Calculated properties

When orthorhombic ordered Hg0.75Cd0.25S [Pmn2_1, No. 31] is calculated with r2SCAN+rVV10, the a-axis hole effective mass is 0.86 mₑ, the effective hole mass parallel to b is 0.87 mₑ and the c-axis hole mass mh,c is 1.3 mₑ.